Simulation summary

tetragonal P42/nmc HfO2 with Gd substituting 6.25% of the cation sites and charge-compensating vacancies on 1.56% of the O sites, lattice-matched to the polar phase's (001) plane under -3% biaxial strain, own minimum-energy orientation, cation disorder from a single Hf30Gd2O63 SQS; r2SCAN+rVV10; Born effective charge Z* of Gd (average) 4.03 e; Born effective charge Z* of Hf (average) 5.26 e; Born effective charge Z* of O (average) -2.63 e
defect-free O site near the all-amorphous interface of SiO2 on InGaZnO4, atomistic model 2, 2.1 Å into the amorphous InGaZnO4 from interface 2, total charge +1, reaction: O-H → H on another O, sought towards the channel's middle; HSE06 + transition-state theory with a kT/h prefactor (remark: one path at one site in one model; an end point may not be fully relaxed; the reactants have a lower arrangement; not checked against measurements); lg(kf/s⁻¹), ZPE-corrected, at 125 °C 6.2; lg(kf/s⁻¹), ZPE-corrected, at 400 °C 9.2
half-Heusler BiNiMg; RPBE; length of lattice vector a 6.345 Å [measured: a = 6.166 Å (cubic fluorite-like)]
chlorine incorporated in place of oxygen in an amorphous oxide of In, Ga and Zn in the atomic ratio 2:3:1, where the removed O had bonds to Ga (1.86 Å), Zn (2.05 Å) and In (2.10 and 2.30 Å); HSE (remark: a learned potential made the glass; not checked against measurements; one site in one model); reaction energy for filling the oxygen vacancy with ½Cl2 (charge state 0 → +1, Fermi level at the CBM, negative if favorable) -0.77 eV; reaction energy for filling the oxygen vacancy with ½Cl2 (charge state +2 → +1, Fermi level at the CBM, negative if favorable) -0.10 eV
H2S adsorbed on chlorinated α-Al2O3(0001), with 5.1 terminal Cl and 5.1 bridging OH per nm², molecular adsorption, coverage 0.73 nm⁻²; r2SCAN+rVV10; total Bader charge summed over the adsorbate atoms, net of nuclear charge 0.06 e; vacuum level shift ΔE_vac due to adsorption -0.28 eV
amorphous InGaZnO4 surface with an OH density of 6.9 nm⁻², reaction SiMe3(NMe2) → SiMe3* + NMe2* (SiMe3(NMe2) = (dimethylamino)trimethylsilane), supercell area 1.16 nm², p_gas = 10 Pa; transition-state theory on optB88-vdW//r2SCAN+rVV10 (remark: r2SCAN+rVV10 missed its lab check on sticking probabilities; a lower path may exist; one patch of a glass that a learned potential made; the product can fall back, so it assumes a further step that takes 1 s; the slab has a lower form; with estimated vibrations); log10 of net reaction events per site per second at 150 °C, disregarding competing reactions -1.5; log10 of net reaction events per site per second at 250 °C, disregarding competing reactions -2.0; log10 of net reaction events per site per second at 350 °C, disregarding competing reactions -3.6; log10 of net reaction events per site per second at 450 °C, disregarding competing reactions -5.4
amorphous phase of In-Ga-Zn-O with 4:2:3 cation stoichiometry, Ga atom (bonded to 4 O; 2.51 Å from the defect) at interstitial H (charge -1; as a hydroxyl; nearest metals Zn at 2.3 Å, Ga at 2.5 Å, Zn at 2.6 Å, In at 2.8 Å and Zn at 2.9 Å); LAK on r2SCAN geometries (remark: such values missed their lab check; a learned potential made the glass; it may ionize in a larger cell; metals trap two of the electrons, and in HSE06 such forms are almost never as stable as charge +1; includes a lasting rearrangement of the glass); ⁷¹Ga QCC (C_Q) 18.0 MHz
Ta3PbS6 (P63/mcm), r2SCAN-optimized geometry; HSE06 + Boltzmann transport with a constant mean free path (remark: the same calculation in r2SCAN missed its lab check; so anisotropic that a polycrystal's value can lie far from the mean); apparent carrier concentration from the magnitude of the mean Hall coefficient at 295 K 0.540 ×10²² cm⁻³; Hall mobility per nanometre of carrier mean free path (T = 295 K) 2.97 cm2/V·s